According to r²SCAN, AlB2-type NbB2 (space group P6/mmm) has an average volume per atom of 9.2 Å³ per atom.
According to r2SCAN+U, trigonal La₃LiMn₂O₉ (space group P-3c1) has an average volume per atom of 11.4 Å³ per atom.
At the r²SCAN level, Ti5Mo2C3N4 (space group R3m) shows a bulk modulus B0 of 309 GPa.
According to r²SCAN, hexagonal CrLiO₄Rb (space group P6₃) has a total magnetic moment per atom of 0.00 Bohr magnetons per atom.
At the r2SCANh level, monoclinic Lu₄O₉Sr₃ (space group C2/m) shows a ΔEf of -3.52 eV per atom.
According to AFQMC on cohesion (with the RPA's size correction), B1 silver(I) chloride has an E_coh (AFQMC) of 2.80 eV per atom and a proportion of the cohesion energy arising from correlation effects of 40 %. Experimentally, it has a cohesive energy of 127 kcal/mol.
At the GGA-PBE level, trigonal Ni₃O₆P (space group P-3m1) shows a total magnetic moment per atom of 0.01 Bohr magnetons per atom.
At the r2SCAN+D4 level, WTeS (space group P63mc) shows a ΔEf of -0.44 eV per atom.
At the r²SCAN level, hexagonal GaGdZn (space group P6₃mc) shows a bulk modulus B0 of 78 GPa.
At the r2SCAN+U+rVV10 fit to orders, Monte Carlo level, orthorhombic O₃TiY (transition: Curie) shows a TC from Jij fitted to energies of spin configurations of 55 K. In experiments on it, the Curie temperature is 30 K (perovskite).
According to r2SCAN+rVV10, tetragonal AsMn₂Te (space group I4/mmm) has a ΔEf of -0.41 eV per atom.
According to r2SCAN+U, orthorhombic F₇LiOV₂ (space group Imm2) has an average volume per atom of 11.7 Å³ per atom.
According to r²SCAN, BaCuF5 (space group C2/c) has a total magnetic moment per atom of 0.00 Bohr magnetons per atom.
According to r²SCAN, monoclinic MgMn₃Sb₄Sr₂ (space group C2) has a largest altermagnetic splitting between spin-up and spin-down bands of 0.09 eV, an avg. altermagnetic splitting ΔE_avg of 0.013 eV and an energy of the lowest non-altermagnetic order relative to the lowest altermagnetic order of 2.6 meV per magnetic atom.
According to r²SCAN, tetragonal AlCuSe₄Zn₂ (space group I-4) has a total magnetic moment per atom of 0.00 Bohr magnetons per atom.
At the GGA-PBE level, hexagonal GdNiZn (space group P-62m) shows a modulus of rigidity (G) of 31 GPa and an E-modulus of 83 GPa.
At the r2SCAN+rVV10 level, tetragonal Ba₂Sn (space group P4₂/mnm) shows a total magnetic moment per atom of 0.00 Bohr magnetons per atom.
At the r²SCAN level, cubic CoFe₂Ta (space group F-43m) shows a ΔEf of -0.09 eV per atom.
According to GGA-PBE, rhombohedral N₅Nb₂Ta₂Y (space group R-3m) has an average volume per atom of 11.4 Å³ per atom.
At the r²SCAN level, BiTaO3Se (space group P21/m) shows a ΔEf of -2.05 eV per atom.
At the r²SCAN level, rhombohedral In₄PrTe₅ (space group R-3m) (remark: 4f moments left out) shows a total magnetic moment per atom of 0.00 Bohr magnetons per atom.
According to r²SCAN, hexagonal CaOSeZn (space group P6₃mc) has a modulus of rigidity (G) of 33 GPa and an E-modulus of 86 GPa.
At the GGA-PBE level, rhombohedral Al₄AsLi₈ (space group R-3m) shows a ΔEf of -0.34 eV per atom.
According to HSE, cubic PRuTa (space group F-43m) has a calculated Eg of 1.24 eV.